At the r2SCAN on HSE06 geometries level, Mo in an interstitial position (Moᵢ) in Ga1 N1 (charge +1, spin 1/2, about C3v symmetry, nucleus: Ga with 4 N at 1.92 to 1.95 Å, 4.13 Å from the atom with the most spin, mean of 3 alike) shows a quadrupole coupling eQVzz/h of ⁶⁹Ga of 4.77 MHz and a net spin on the atom (in its Voronoi cell) of 0.001 electrons.
According to r2SCAN+rVV10, initially bare amorphous InGaZnO4, after adsorbing 7.7 HCl per nm² (1.16 nm² cell) (remark: a rebuilt layer, which a real surface needn't reach; one patch of a glass that a learned potential made) has a mean length of the intact back bonds to O before the modification (lifted surface Zn bonded to 3 Cl of the added atoms) of 2.209 Å and a mean length of the intact back bonds to O after the modification (lifted surface Zn bonded to 3 Cl of the added atoms) of 1.981 Å.
According to rev-vdW-DF2, the reaction Al(CH₃)₃Cl* + RuCl(CO)₃* → Ru(CH₃)Cl(CO)₃* + Al(CH₃)₂Cl* on the Al/Ru-terminated RuAl(110) surface (remark: this method missed its lab check; the barrier may be far too high, as the path may not begin at the reactant's lowest pose; only an estimate, as no saddle converged) has an activation barrier from the separately adsorbed reactants of 1.13 eV.
At the rev-vdW-DF2 level, an ordered monolayer of the thiol C18H38S (R-SH → RS* + ½ H2, R = octadecyl) on bare Re(0001) (3.81 molecules per nm², 1 per cell) (remark: this kind of calculation missed its lab check; such changes were mostly too negative) shows a change in work function on coating of -1.90 eV.